Simulation summary

[r2SCAN] CaLaAuZn (F-43m): shortest Ca–Au bond length = 3.20 Å, shortest Ca–Zn bond length = 3.20 Å, shortest La–Au bond length = 3.20 Å
[r2SCAN+rVV10] KNaPdCl6 (P312, #149): shortest Pd–Cl bond length = 2.33 Å, shortest Na–Cl bond length = 2.73 Å, shortest K–Cl bond length = 3.08 Å
[r2SCAN] HoBiCd2O6 (R3): shortest Bi–O bond length = 2.10 Å, shortest Ho–O bond length = 2.20 Å, shortest Cd–O bond length = 2.22 Å
[r2SCAN+rVV10] BaLaAs2Se6 (P21/c, #14): shortest As–Se bond length = 2.39 Å, dNN(Se–Se) = 2.47 Å, shortest La–Se bond length = 3.01 Å, shortest Ba–Se bond length = 3.24 Å
[r2SCAN+U] Rb3MnO3 (P21/c, #14): shortest Mn–O bond length = 1.86 Å, shortest Rb–O bond length = 2.73 Å
[r2SCAN+rVV10] Cs2In3Cl5 (C2/m, #12): shortest In–Cl bond length = 2.83 Å, shortest Cs–Cl bond length = 3.40 Å
[r2SCAN] ordered Cs0.5Rb0.5N3 (I422, #97): dNN(N–N) = 1.18 Å, shortest Cs–N bond length = 3.20 Å, shortest Rb–N bond length = 3.20 Å
[r2SCAN] SrMg2RhZn (P4/mmm): shortest Mg–Rh bond length = 2.47 Å, shortest Rh–Zn bond length = 2.47 Å, shortest Sr–Mg bond length = 3.50 Å
[r2SCAN] Hf3Co8Au (P3m1, #156): dNN(Co–Co) = 2.38 Å, shortest Hf–Co bond length = 2.75 Å, shortest Co–Au bond length = 2.82 Å
[r2SCAN] CdGa2SiO6 (C2/c, #15): shortest Si–O bond length = 1.62 Å, shortest Ga–O bond length = 1.85 Å, shortest Cd–O bond length = 2.27 Å
[r2SCAN] ordered Hf0.5Ti0.5Mn (P4/mmm, #123): shortest Ti–Mn bond length = 2.67 Å, shortest Hf–Mn bond length = 2.87 Å
[r2SCAN+rVV10] La2Sb5 (P21/m, #11): dNN(Sb–Sb) = 2.83 Å, shortest La–Sb bond length = 3.26 Å
[r2SCAN] Sc3Mg2Hf (P4/mmm): shortest Sc–Hf bond length = 3.15 Å, shortest Sc–Mg bond length = 3.18 Å
[r2SCAN+rVV10] C7H4Ag3O5P (P21/c, #14): shortest H–C bond length = 1.08 Å, shortest C–O bond length = 1.27 Å, dNN(C–C) = 1.39 Å, shortest P–O bond length = 1.53 Å, shortest Ag–O bond length = 2.25 Å
[r2SCAN+U+rVV10] KAg2MoCl8 (P-1, #2): shortest Mo–Cl bond length = 2.36 Å, shortest Ag–Cl bond length = 2.52 Å, shortest K–Cl bond length = 3.06 Å
[r2SCAN] Fe4InSb12 (Im-3, #204): shortest Fe–Sb bond length = 2.59 Å, shortest In–Sb bond length = 3.45 Å
[r2SCAN] HfPt7Ge2 (I4/mmm, #139): shortest Pt–Ge bond length = 2.53 Å, shortest Hf–Pt bond length = 2.83 Å, dNN(Pt–Pt) = 2.83 Å
[r2SCAN] Ti3CP (Cmcm, #63): shortest Ti–C bond length = 2.09 Å, shortest Ti–P bond length = 2.48 Å
[r2SCAN] Cs2Rb4Be2O5 (C2/m, #12): shortest Be–O bond length = 1.58 Å, shortest Rb–O bond length = 2.74 Å, shortest Cs–O bond length = 2.96 Å
[r2SCAN] BaScO3 (Pm-3m, #221): shortest Sc–O bond length = 2.09 Å, shortest Ba–O bond length = 2.95 Å
[r2SCAN] Pd14SnTe (P4/mmm, #123): dNN(Pd–Pd) = 2.77 Å, shortest Pd–Sn bond length = 2.78 Å, shortest Pd–Te bond length = 2.78 Å
[r2SCAN] BaCuIrO6 (C2): shortest Ir–O bond length = 1.79 Å, shortest Cu–O bond length = 1.81 Å, shortest Ba–O bond length = 2.63 Å
[r2SCAN] SrZnTi2O6 (C2/c, #15): shortest Ti–O bond length = 1.78 Å, shortest Zn–O bond length = 1.92 Å, shortest Sr–O bond length = 2.51 Å
[r2SCAN] Mn2ScS4 (P41): shortest Mn–S bond length = 2.36 Å, shortest Sc–S bond length = 2.53 Å